{"compound": "HF-induced Hf–O bond scission in HfF3-OSi(OH)3 (a cluster representing hafnium silicate) in water", "system": "3 further explicit waters, etchant at 1 mol/L, a path on which the metal first binds the new group", "method": "B3LYP-D4/C-PCM", "remark": "this method missed its lab check; the metal has fewer neighbors than in many solids, so may react far more easily than its film; the metal may hold too few waters; ωB97M-V's barriers on metals are below measured ones; forms with a further bridge, which can be much lower, were left out", "Gibbs free energy at 25 °C of the upper point relative to the lower point (points taken from the ωB97M-V barrier) [kJ mol⁻¹]": 36.9}
{"compound": "aqueous cleavage of the Si-Si bond of SiH(OSiH3)2-SiH3 (a cluster model of silicon's native oxide) by HF with H3O⁺", "system": "3 further explicit waters, etchant at 1 mol/L, its parts already together, associative path", "method": "B3LYP-D4/C-PCM", "remark": "this method missed its lab check", "Gibbs free energy at 25 °C of the upper point relative to the lower point (points taken from the ωB97M-V barrier) [kJ mol⁻¹]": 145.2}
{"compound": "Si-O bond breaking by OH⁻(aq) in SiO2 modeled as a SiF3-OSi(OH)3 cluster", "system": "1 further explicit water, etchant at 1 mol/L, associative path", "method": "B3LYP-D4/C-PCM", "remark": "this method missed its lab check; with so few waters the barrier may be far off", "Gibbs free energy at 25 °C of the upper point relative to the lower point (points taken from the ωB97M-V barrier) [kJ mol⁻¹]": 99.9}
{"compound": "OH⁻-mediated Ge–O bond cleavage in Ge(GeH3)2(OH)–OGeH3 in water, a cluster model of germanium's native oxide", "system": "3 further explicit waters, etchant at 1 mol/L, associative path", "method": "B3LYP-D4/C-PCM", "remark": "this method missed its lab check", "Gibbs free energy at 25 °C of the upper point relative to the lower point (points taken from the ωB97M-V barrier) [kJ mol⁻¹]": 39.9}
{"compound": "the aqueous cleavage of the Si-N bond of Si(NH2)2F-N(SiH3)2 (a cluster model of silicon nitride) by water (helped by H3PO4)", "system": "3 further explicit waters, etchant at 1 mol/L, associative path", "method": "B3LYP-D4/C-PCM", "remark": "this method missed its lab check; probably overstates the barrier, as another protonated group would leave first; counts from a minimum that may not be reached; ωB97M-V's Si-N barriers are far below those from measured etch rates", "Gibbs free energy at 25 °C of the upper point relative to the lower point (points taken from the ωB97M-V barrier) [kJ mol⁻¹]": 41.8}
{"compound": "aqueous Zr(OH)F2-OZr(OH)3 + HF + H3O⁺ reaction (Zr–O cleavage, ZrO2 cluster model)", "system": "3 further explicit waters, etchant at 1 mol/L, its parts already together, a path on which the metal first binds the new group", "method": "B3LYP-D4/C-PCM", "remark": "this method missed its lab check; the metal has fewer neighbors than in many solids, so may react far more easily than its film; the metal may hold too few waters; ωB97M-V's barriers on metals are below measured ones; forms with a further bridge, which can be much lower, were left out", "Gibbs free energy at 25 °C of the upper point relative to the lower point (points taken from the ωB97M-V barrier) [kJ mol⁻¹]": 59.8}
{"compound": "aqueous cleavage of the Si-N bond of Si(NH2)F2-N(SiH3)2 (a cluster model of silicon nitride) by the HO2⁻ anion with its O-O bond intact", "system": "3 further explicit waters, etchant at 1 mol/L, associative path", "method": "B3LYP-D4/C-PCM", "remark": "this method missed its lab check; probably overstates the barrier, as another protonated group would leave first; ωB97M-V's Si-N barriers are far below those from measured etch rates", "Gibbs free energy at 25 °C of the upper point relative to the lower point (points taken from the ωB97M-V barrier) [kJ mol⁻¹]": 45.1}
{"compound": "neutral aqueous hydrolysis of In(OH)F(H2O)–OIn(OH)2(H2O) (a cluster mimicking In2O3) at the In–O bond", "system": "3 further explicit waters, in pure water, hydrolysis", "method": "B3LYP-D4/C-PCM", "remark": "this method missed its lab check; the metal has fewer neighbors than in many solids, so may react far more easily than its film; the metal may hold too few waters; ωB97M-V's barriers on metals are below measured ones; forms with a further bridge, which can be much lower, were left out", "Gibbs free energy at 25 °C of the upper point relative to the lower point (points taken from the ωB97M-V barrier) [kJ mol⁻¹]": 32.2}
{"compound": "rupture of the Si–N linkage upon HF2⁻ attack on Si(OH)3–NHSiH3 (a molecular model of silicon nitride) in aqueous media", "system": "4 further explicit waters, etchant at 1 mol/L, associative path", "method": "B3LYP-D4/C-PCM", "remark": "this method missed its lab check; ωB97M-V's Si-N barriers are far below those from measured etch rates", "Gibbs free energy at 25 °C of the upper point relative to the lower point (points taken from the ωB97M-V barrier) [kJ mol⁻¹]": 52.5}
{"compound": "H3O⁺-mediated hydrolytic cleavage of the Si–Si bond in the silicon model cluster SiH2F-SiH3 in aqueous acid", "system": "3 further explicit waters, etchant at 1 mol/L, associative path", "method": "B3LYP-D4/C-PCM", "remark": "this method missed its lab check; probably too high, as the hydronium must stay beside the bond", "Gibbs free energy at 25 °C of the upper point relative to the lower point (points taken from the ωB97M-V barrier) [kJ mol⁻¹]": 167.9}
{"compound": "cleavage of the Si–N bond of the silicon nitride cluster model Si(NH2)2(OH)-NHSiH3 by H3PO4 in aqueous solution", "system": "6 further explicit waters, etchant at 1 mol/L, associative path", "method": "B3LYP-D4/C-PCM", "remark": "this method missed its lab check; probably overstates the barrier, as another protonated group would leave first; another path, with a much lower barrier, may be taken instead; ωB97M-V's Si-N barriers are far below those from measured etch rates", "Gibbs free energy at 25 °C of the upper point relative to the lower point (points taken from the ωB97M-V barrier) [kJ mol⁻¹]": 49.0}
{"compound": "aqueous cleavage of the Si-O bond of Si(CH=CH2)(CH3)2-OSiH3 (a cluster model of a silylated oxide or low-k film) by HF2⁻", "system": "3 further explicit waters, etchant at 1 mol/L, associative path", "method": "B3LYP-D4/C-PCM", "remark": "this method missed its lab check", "Gibbs free energy at 25 °C of the upper point relative to the lower point (points taken from the ωB97M-V barrier) [kJ mol⁻¹]": 91.4}
{"compound": "Ge-O bond breaking by HF2⁻(aq) in GeO2 modeled as a Ge(OGeH3)2(OH)-OGeH3 cluster", "system": "3 further explicit waters, etchant at 1 mol/L, associative path", "method": "B3LYP-D4/C-PCM", "remark": "this method missed its lab check", "Gibbs free energy at 25 °C of the upper point relative to the lower point (points taken from the ωB97M-V barrier) [kJ mol⁻¹]": 37.7}